Formula, System, Method, Remark, "Infrared intensity (per cell, field normal to the surface) [km/mol]"
α-cristobalite SiO2(101) with a single-silanol density of 4.9 nm⁻², "band of the Si-O stretch of OH bonded to Hf and Si (one mode per cell) at the reacting site after the step O-HfCl3* + tBuOH → O-HfCl2(OtBu)* + HCl (earlier: HfCl4 binds at O-H and loses Cl as HCl), supercell cross-section 1.6 nm²", r²SCAN+rVV10, not checked against measurements; the product may have lower forms, 47